Calculated properties

| crystal | symmetry | case | theory | calculated bandgap [eV] | observed |
|---|---|---|---|---|---|
| SrSe | Fm-3m | on the lattice of BaSe | B3PW91 | 3.50 | unstrained SrSe (NaCl type, Fm-3m): optical gap 3.73 eV (300 K, absorption edge) |